{"compound": "Janus SnSSe", "space_group": "P3m1", "method": "PBE+D3(BJ)", "atomic volume [Å3/atom]": 24.0}
{"compound": "Heusler Co2VSi", "method": "PBE", "atomic volume [Å3/atom]": 11.4}
{"compound": "Ga1 In1 Sc2 Se6", "space_group": "R3, no. 146", "method": "PBEsol", "atomic volume [Å3/atom]": 23.6}
{"compound": "SrCdF4", "space_group": "P4/mmm", "method": "r²SCAN+D3(BJ)", "harmonic mean of the directional hole effective masses [m0]": 2.035}
{"compound": "Cd4Sn2SiGeO12", "space_group": "R-3", "method": "MACE-MPA-0 (machine-learned potential)", "ΔE_f [eV per atom]": -1.64}
{"compound": "SrLaCuO4", "space_group": "Cmmm", "method": "PBEsol", "atomic volume [Å3/atom]": 12.9}
{"compound": "Ca1 Cu1 Mg1 O3", "space_group": "Imm2, no. 44", "system": "under 8 GPa pressure", "method": "rSCAN", "near-Fermi-level density of states (DOS, window half-width ≈ 0.2 eV) [states/eV per atom]": 0.112}
{"compound": "Ge1 N4 Si2", "space_group": "Pm, no. 6", "system": "under 15 GPa pressure", "method": "B3LYP", "calculated minimum vertical band gap [eV]": 6.082}
{"compound": "Br1 Cu1 Hg1 S1", "space_group": "Pmma, no. 51", "system": "+1% (100) biaxial strain", "method": "LDA", "strain energy per atom [meV per atom]": 0.748, "average in-plane stress (σ_xx + σ_yy)/2 (tensile > 0) [GPa]": 0.534}
{"compound": "trigonal Se", "method": "r²SCAN+rVV10", "lowest zone-center optical phonon frequency (negative if imaginary) [cm⁻¹]": 109.7}
{"compound": "Ge1 S1 Se1", "system": "2D slab, lattice fixed to that of SnSSe", "method": "optB88-vdW", "remark": "doubtful", "electron affinity (EA) [eV]": 6.18}
{"compound": "A15 Zr3Au", "space_group": "Pm-3n", "method": "LDA", "near-Fermi-level density of states (DOS, window half-width ≈ 0.2 eV) [states/eV per atom]": 1.056}
{"compound": "BaHgAsF", "space_group": "P4/nmm", "method": "SevenNet-l3i5+D3(BJ) (machine-learned potential)", "atomic volume [Å3/atom]": 23.0}
{"compound": "Al1 Cu2 In1 O4", "space_group": "C2/m, no. 12", "method": "RPBE", "ΔE_f [eV per atom]": -1.40}
{"compound": "N3 Nb2 Ta1", "space_group": "Immm, no. 71", "method": "r²SCAN", "unit cell dimension a [Å]": 3.108, "length of lattice vector b [Å]": 4.398, "unit cell dimension c [Å]": 9.431, "ρ [g/cc]": 10.53, "average nearest-neighbor distance [Å]": 2.171}
{"compound": "GeSb2Te4", "space_group": "I-4m2", "system": "at 2 GPa", "method": "r²SCAN", "atomic volume [Å3/atom]": 30.5}